Computed values

ZnGaAlO4 (R3m), ε = +3% along [11-20], all other strain components zero
functional: PBE
calculated band gap: 1.61 eV